Computed values

| formula | space group | case | theory | result | measured |
|---|---|---|---|---|---|
| L12 ErPt3 | - | - | r²SCAN | shear modulus 82 GPa; Young's modulus 217 GPa | - |
| Au4Sb4P8IF47 | P1 | - | HSE06+D3 | ΔHf -2.2 eV per atom | - |
| Y3BiN2 | Immm | - | r²SCAN | volume 20 Å³/atom | - |
| Ca3C16Cl2 | R-3m | - | r2SCAN+rVV10 | Wulff-averaged surface energy 1.10 J m-2; largest {hkl} Wulff area fraction 44 %; flatness of the Wulff construction 3.15; elongation ratio of the Wulff shape 1; nanoparticle formation energy (size 5 nm) -0.301 eV per atom | - |
| TiSi39C40 | Cm | (010) surface | r²SCAN | surface energy per unit area 3.0 J m-2 | - |
| Y4Si2O7S3 | I41/amd | - | HSE | computed band-gap energy 3.5 eV | band gap 3.6 eV (approximate) |
| Hf2CuSi2PSe | P4/nmm | - | r2SCAN+rVV10 | Wulff-averaged surface energy 0.74 J m-2; largest {hkl} Wulff area fraction 71 %; flatness of the Wulff construction 5.25; elongation ratio of the Wulff shape 1; Wadell sphericity of the Wulff polyhedron 0.62; nanoparticle formation energy (size 5 nm) -0.755 eV per atom | - |
| Hf2RePt(211) surface | Fm-3m | - | r²SCAN | WF 3.8 eV | - |
| Ba6GeO2 | C2/m | - | r2SCAN+rVV10 | volume 38 Å³/atom | - |
| VMnP | Pnma | - | r2SCAN+rVV10 | net magnetization 0.0 μB/atom | - |
| Pt3InSn5(21-1) surface | C2/c | - | r²SCAN | surface energy per unit area 0.8 J m-2 | - |
| Cu5Au4Si(010) surface | Cmmm | - | r²SCAN | WF 4.9 eV | - |